Computed values

crystal; symmetry; functional; remark; energy of mixing from BaCaTi2O6 and SrCaTi2O6 in the P4/mmm structure [meV/atom]
BaSrCa2Ti4O12; I4/mmm; r2SCANh; doubtful: it includes the strain energy of another functional's geometry; 2.541